Simulation summary

[r2SCAN shifted to the HSE06 gap] K3Nb3O6(BO3)2 (No. 189): threshold energy for direct absorption of 1 per micrometer = 4.20 eV, theoretical excess of the optical onset over the energy gap = 0.73 eV, threshold energy for direct absorption of 10 per micrometer = 4.63 eV, absorption coefficient at 589 nm from direct transitions = 0.00 per μm, ideal PCE at 0.5 μm absorber thickness (direct transitions only) = 0.2 %
[r2SCAN shifted to the HSE06 gap] Hf2ON2 (P1): threshold energy for direct absorption of 1 per micrometer = 3.68 eV, theoretical excess of the optical onset over the energy gap = 0.63 eV, threshold energy for direct absorption of 10 per micrometer = 4.19 eV, absorption coefficient at 589 nm from direct transitions = 0.00 per μm, ideal PCE at 0.5 μm absorber thickness (direct transitions only) = 1.3 %
[r2SCAN+rVV10 shifted to the HSE06 gap] Rb2ThBr2Cl4 (No. 139): threshold energy for direct absorption of 1 per micrometer = 6.06 eV, theoretical excess of the optical onset over the energy gap = 0.29 eV, threshold energy for direct absorption of 10 per micrometer = 6.13 eV, absorption coefficient at 589 nm from direct transitions = 0.00 per μm, ideal PCE at 0.5 μm absorber thickness (direct transitions only) = 0.0 %
[r2SCAN shifted to the HSE06 gap] K2(BF4)F2 (No. 8): threshold energy for direct absorption of 1 per micrometer = 4.90 eV, theoretical excess of the optical onset over the energy gap = 0.23 eV, threshold energy for direct absorption of 10 per micrometer = 4.94 eV, absorption coefficient at 589 nm from direct transitions = 0.00 per μm, ideal PCE at 0.5 μm absorber thickness (direct transitions only) = 0.0 %
[r2SCAN+U shifted to the HSE06 gap] Fe2(SeO3)3·H2O (No. 14): threshold energy for direct absorption of 1 per micrometer = 3.64 eV, theoretical excess of the optical onset over the energy gap = 0.04 eV, threshold energy for direct absorption of 10 per micrometer = 3.74 eV, absorption coefficient at 589 nm from direct transitions = 0.00 per μm, ideal PCE at 0.5 μm absorber thickness (direct transitions only) = 0.8 %
[r2SCAN+rVV10 shifted to the HSE06 gap] salesite (Cu(IO3)(OH)): threshold energy for direct absorption of 1 per micrometer = 4.11 eV, theoretical excess of the optical onset over the energy gap = 0.00 eV, threshold energy for direct absorption of 10 per micrometer = 4.15 eV, absorption coefficient at 589 nm from direct transitions = 0.00 per μm, ideal PCE at 0.5 μm absorber thickness (direct transitions only) = 0.0 %
[r2SCAN+rVV10 shifted to the HSE06 gap] RbErZnS3 (No. 63) (remark: 4f levels left out): threshold energy for direct absorption of 1 per micrometer = 3.79 eV, theoretical excess of the optical onset over the energy gap = 0.14 eV, threshold energy for direct absorption of 10 per micrometer = 4.40 eV, absorption coefficient at 589 nm from direct transitions = 0.00 per μm, ideal PCE at 0.5 μm absorber thickness (direct transitions only) = 0.3 %
[r2SCAN shifted to the HSE06 gap] Pm3DyO6 (R-3) (remark: 4f levels left out): threshold energy for direct absorption of 1 per micrometer = 5.58 eV, theoretical excess of the optical onset over the energy gap = 0.11 eV, threshold energy for direct absorption of 10 per micrometer = 6.38 eV, absorption coefficient at 589 nm from direct transitions = 0.00 per μm, ideal PCE at 0.5 μm absorber thickness (direct transitions only) = 0.0 %
[r2SCAN shifted to the HSE06 gap] Ba2H3Br (P-3m1): threshold energy for direct absorption of 1 per micrometer = 3.52 eV, theoretical excess of the optical onset over the energy gap = 0.42 eV, threshold energy for direct absorption of 10 per micrometer = 3.81 eV, absorption coefficient at 589 nm from direct transitions = 0.00 per μm, ideal PCE at 0.5 μm absorber thickness (direct transitions only) = 1.1 %
[r2SCAN+rVV10 shifted to the HSE06 gap] CeP2O6F2 (No. 164): threshold energy for direct absorption of 1 per micrometer = 3.29 eV, theoretical excess of the optical onset over the energy gap = 0.17 eV, threshold energy for direct absorption of 10 per micrometer = 3.58 eV, absorption coefficient at 589 nm from direct transitions = 0.00 per μm, ideal PCE at 0.5 μm absorber thickness (direct transitions only) = 2.2 %
[r2SCAN shifted to the HSE06 gap] CaZrO3 (Cmcm): threshold energy for direct absorption of 1 per micrometer = 5.27 eV, theoretical excess of the optical onset over the energy gap = 0.72 eV, threshold energy for direct absorption of 10 per micrometer = 5.61 eV, absorption coefficient at 589 nm from direct transitions = 0.00 per μm, ideal PCE at 0.5 μm absorber thickness (direct transitions only) = 0.0 %
[r2SCAN+rVV10 shifted to the HSE06 gap] K3La2ScSe6 (No. 12): threshold energy for direct absorption of 1 per micrometer = 3.25 eV, theoretical excess of the optical onset over the energy gap = 0.49 eV, threshold energy for direct absorption of 10 per micrometer = 3.38 eV, absorption coefficient at 589 nm from direct transitions = 0.00 per μm, ideal PCE at 0.5 μm absorber thickness (direct transitions only) = 2.2 %